First-principles data

free-standing ZrO2 slab (parent phase: monoclinic P21/c, orientation: (-111), cation layers: 5), 1 O adsorbed as peroxide per 44 Å² cell on each surface
functional: r2SCAN on r2SCAN+rVV10 geometries
remark: not checked against measurements
surface formation energy (mean of both faces, relative to the crystal and free O2 at 0 K): 1.2 J m-2
excess energy over the bulk monoclinic (P21/c) polymorph and free O2 molecules at 0 K: 338.8 meV per cation
ΔE_rxn for bare film + O2 → surface peroxide, per O added (negative if exothermic): 0.230 eV
magnitude of the vacuum-level step across the film: 0.00 eV

free-standing HfO2 slab (parent phase: monoclinic P21/c, orientation: (-101), cation layers: 12), clean surface
functional: r2SCAN+rVV10
remark: the same calculation in HSE06 missed its lab check; the k-mesh can miss a band edge
ionisation energy from the bulk band edge (mean of both faces): 6.99 eV

Mo self-diffusion along the coincidence interface of Mo(110) with bcc Ta(110), 9:8 surface cells in registry, relative rotation 19.5°, tantalum strained by 1.1% and 1.1%
functional: r2SCAN
remark: this method missed its lab check; an idealized interface; metastable, as the host can rebuild around the defect; an atom of the conductor has entered the other material
energy of formation of a Mo vacancy: 1.99 eV

aqueous-phase reaction of HF with Si(OH)2F-SiH3 (Si cluster model) that breaks the Si-Si bond, associative attack at 1 molar etchant, with 3 more water molecules included explicitly
functional: r2SCAN-D4/SMD//B3LYP-D4
remark: this method missed its lab check; the change with temperature is unreliable
log₁₀(k_TST/s⁻¹) per bond (80 °C, [etchant] = 1 M): 0.1

the third transition state in the aqueous cleavage of the Si-O bond of SiF3-OSi(OH)2F (a cluster model of SiO2) by HF2⁻, 3 further explicit waters, etchant at 1 mol/L, associative path; at this point: H transfer
functional: ωB97M-V/SMD//B3LYP-D4
Wiberg bond index of the Si–O bond to the leaving group: 0.40
central Si atomic charge (IAO): 2.00 e
IAO partial charge of the leaving oxygen atom: -0.92 e

one lead atom on an unsupported, defect-free monolayer of 1T-ZrS2
functional: HSE06+rVV10 on r2SCAN+rVV10 geometries
remark: not checked against measurements; may not be converged; assumes that the spin changes freely
out-of-plane migration barrier through the layer from the landing site: 4.40 eV

amorphous phase of In-Ga-Zn-O with 1:1:4 cation stoichiometry, O atom (bonded to 1 In and 3 Zn; 3.90 Å from the defect) at interstitial H (charge -1; as H on metal; nearest metals In at 1.8 Å, In at 2.0 Å, Zn at 3.0 Å, Zn at 3.0 Å and Zn at 3.2 Å)
functional: LAK on r2SCAN geometries
remark: such values missed their lab check; a learned potential made the glass; usually not the lowest form at this charge; includes a lasting rearrangement of the glass
electric quadrupole coupling constant C_Q of the O-17 nucleus: 2.35 MHz

low-density a-InGaZnO4 (ρ = 5.53 g/cm³), O atom (bonded to 1 In, 1 Ga and 1 Zn; to 2 In, 1 Ga and 1 Zn without the defect; 2.19 Å from the defect) at an O vacancy holding one H (charge +1; as H on metal; the missing O was bonded to 2 In and 1 Ga; nearest metals In at 2.1 Å, In at 2.2 Å, Ga at 2.9 Å, Zn at 3.8 Å and Zn at 4.1 Å)
functional: r2SCAN
remark: such values missed their lab check; a learned potential made the glass
electric quadrupole coupling constant C_Q of the O-17 nucleus: 4.40 MHz
quadrupolar asymmetry: 0.79